{"formula": "ScRuGe", "sg": "P-62m, No. 189", "case": "biaxially strained by -3.6% in the (0001) plane, cell otherwise fixed", "xc": "LDA", "density of states within about 0.2 eV of the Fermi level [states/eV per atom]": 0.324, "energy relative to the unstrained cell [meV/atom]": 59.83, "mean in-plane stress, positive in tension [GPa]": -18.58}